Calculated properties

Crystal	Symmetry	System	Method	Remark	Electron affinity [eV]
Be$_{2}$GeSiN$_{4}$(110) surface	I-4	outermost layer BeGeN$_{2}$, subsurface BeSiN$_{2}$, from the bulk band edges	HSE06	-	2.46
Ga$_{2}$Ru(111) surface	Fddd	outermost layer Ga, subsurface Ga and Ru, from the bulk band edges	HSE06	-	3.48
La$_{2}$N$_{2}$Se(001) surface	C2/c	outermost layer half a layer of Se, subsurface La, from the bulk band edges	HSE06	-	1.38
MnTiF6	Fm-3m	(100) surface, ending in F over MnTiF4, from the bulk band edges	r²SCAN+U	-	4.85
Nb2Rh2GaSb	I-42d	(001) surface, ending in Nb2GaSb over 2 Rh, from the bulk band edges	HSE06	-	3.82
ordered Sr$_{0.75}$Ca$_{0.25}$O(221) surface	Cmmm	outermost layer Sr$_{2}$O$_{2}$, subsurface SrCaO$_{2}$, from the bulk band edges	HSE06	-	-0.25
BaS$_{2}$O$_{7}$(001) surface	P-1	outermost layer half a layer of Ba, subsurface 3 O, from the bulk band edges	HSE06	-	0.45
VMg$_{2}$O$_{4}$(110) surface	I4$_{1}$/amd	outermost layer half a layer of Mg$_{2}$O$_{4}$, subsurface V, from the bulk band edges	r²SCAN+U	-	4.09
IrGaS(011) surface	Pmn2$_{1}$	outermost layer S, subsurface Ir, from the bulk band edges	r2SCAN	-	4.68
Cr$_{4}$CoNiS$_{8}$(100) surface	F-43m	outermost layer Cr$_{2}$S$_{4}$, subsurface Co, Cr$_{2}$S$_{4}$ and Ni, from the bulk band edges	r2SCAN	-	5.72
ordered AlSb$_{0.75}$As$_{0.25}$(110) surface	P-43m	outermost layer Al, subsurface 2 Sb, from the bulk band edges	HSE06	-	3.92
Fe$_{2}$K$_{4}$O$_{5}$(010) surface	P2$_{1}$/c	outermost layer O, subsurface O and KFe, from the bulk band edges	r²SCAN+U	-	0.65
Al$_{2}$Ba$_{3}$As$_{4}$(001) surface	Pnma	outermost layer As, subsurface 2 Al, from the bulk band edges	r²SCAN+rVV10	-	3.48
Y$_{2}$BaO$_{4}$(001) surface	Pnma	outermost layer O, subsurface O and Ba, from the bulk band edges	HSE06	-	0.93
CsSH	I4/m	(101) surface, ending in Cs over CsS2H, from the bulk band edges	r²SCAN+rVV10	-	1.02
HfSe$_{2}$S(001) surface	P2$_{1}$/m	outermost layer 2 Se, subsurface Hf, from the bulk band edges	r²SCAN+rVV10	-	5.19
thortveitite-type Sc2Ge2O7	C2/m	(010) surface, ending in Sc over 2 O, from the bulk band edges	HSE06	-	1.84
marcasite FeS$_{2}$(010) surface	Pnnm	outermost layer S, subsurface Fe, from the bulk band edges	r2SCAN	-	3.76
chalcopyrite GaCuTe$_{2}$(110) surface	I-42d	outermost layer GaCuTe2, subsurface GaCuTe2, from the bulk band edges	r²SCAN+rVV10	-	3.98
BeMgSi$_{2}$P$_{4}$(100) surface	I-4	outermost layer 2 P, subsurface MgBeSi$_{2}$, from the bulk band edges	HSE06	-	3.88
anticotunnite Li$_{2}$O(101) surface	-	outermost layer Li$_{2}$O, subsurface Li, from the bulk band edges	HSE06	The electron affinity lies outside the usual range, so it may be wrong	-4.26
CsBrF$_{6}$(14-50) surface	R-3	outermost layer 2 F (out of CsBrF$_{6}$), subsurface CsBrF$_{4}$ (out of CsBrF$_{6}$) and CsBrF$_{6}$, from the bulk band edges	r2SCAN	-	3.97
Nd3Au3Bi4	I-43d	(110) surface, ending in half a plane of Bi over NdAu, from the bulk band edges	HSE06	4f levels left out	3.88
InMgAgSe$_{3}$(010) surface	Cm	outermost layer InMgAgSe3, subsurface InMgAgSe3, from the bulk band edges	r²SCAN+rVV10	-	4.81